Calculated properties

Compound; Symmetry; Case; Theory; Result
hcp Ru; P63/mmc; (10-10) face, film 11.8 angstroms in thickness; PBE; "mean distance to the nearest neighbour 2.638 Å; distance between the film's outermost nuclei 9.996 Å; shortest distance between two atoms 2.622 Å"
HfIr3; -; film, in (111) orientation,, thickness ~9 Å, Zr replacing the outermost Hf atoms; PBEsol; "mean distance to the nearest neighbour 2.717 Å; height between the outermost atoms 6.827 Å; distance from a replaced site to the nearest atom of the rest of the film 2.774 Å"